Calculated properties

Task: estimate the PBE result for Pb2TiSnO6 (No. 38) (remark: without LO-TO splitting).
Answer: top zone-centre optical mode 753 1/cm

Q: What does PBE give for an Ag_In center in L21 LuAu2In (1/8 substitution)?
A: The unit-cell parameter a is 6.921 angstrom, the avg. dopant–NN distance (8 neighbors) is 2.983 angstrom and the per-atom volume change ΔV/V_0 is -0.461 %.

Q: What does PBEsol give for a neutral Sn vacancy in SnSi5C6 (P3m1) (48-atom cell, from the pure elements) (remark: doubtful: it includes the strain energy of another functional's geometry)?
A: The defect formation energy is 3.7 eV.

Task: estimate the PBEsol result for a S_Cl center in vacancy-ordered double perovskite cesium hexachlorotitanate (1/24 substitution).
Answer: unit-cell parameter a 10.18 angstrom, mean nearest-neighbor distance d_NN of the dopant site 2.293 angstrom and per-atom volume change ΔV/V_0 0.141 %

Task: estimate the LDA result for a neutral V_Zn center in RbZn4As3 (No. 123) (32 atoms per supercell, pure elements as reference) (remark: doubtful: it includes the strain energy of another functional's geometry).
Answer: defect formation energy 0.9 eV

Task: estimate the PBEsol result for Fe4Ni (No. 87).
Answer: D(E) averaged from about 0.2 eV below to about 0.2 eV above E_F 1.039 states/eV per atom, spin polarization near the Fermi level -35.35 % and largest local spin magnetic moment μ_spin 2.474 Bohr magnetons

Task: estimate the PBE result for a neutral As_P center in CuAu-ordered Ga2PAs (32 atoms per supercell, pure elements as reference).
Answer: defect formation energy 0.1 eV

Task: estimate the PBE result for CoCuGe2 (No. 31).
Answer: heat of formation 0.0 eV/atom

Q: What does r²SCAN+D3(BJ)-ATM give for a Ta_Sn center in SnGe2O6 (No. 5) (1/4 substitution)?
A: The substitution energy E_sub is -3.2 eV.

Q: What does PBEsol give for a neutral V_C center in TaNbC (No. 156) (27 atoms per supercell)?
A: The D(E) averaged from about 0.4 eV below to about 0.4 eV above E_F is 0.498 states/eV per atom.

Task: estimate the PBE result for a neutral V_O center in CdSnMoO6 (No. 149) (27 atoms per supercell).
Answer: mean outward NN displacement Δr around the defect 0.284 angstrom and max. displacement of host atoms 0.314 angstrom

Task: estimate the r2SCAN result for BaCaGa4P4 (11-20) (No. 164) (film thickness 5.9 Å).
Answer: D(E) averaged from about 0.2 eV below to about 0.2 eV above E_F 0.351 states/eV per atom

Task: estimate the HSE06@PBE result for Ruddlesden-Popper Ba2ZrS4 (100) (film thickness 9.9 Å).
Answer: calculated bandgap energy 2.4 eV

Task: estimate the mBJ result for InGaAl2O6 (Pm).
Answer: calculated bandgap energy 4.4 eV

Q: What does LDA give for AlSc2N3 (C2/m)?
A: The heat of formation is -2.1 eV/atom.

Task: estimate the r²SCAN+rVV10 result for a neutral W vacancy in NbW2MoS8 (P-6m2) (36-atom cell, from the pure elements) (remark: doubtful: it includes the strain energy of another functional's geometry).
Answer: defect formation energy 6.0 eV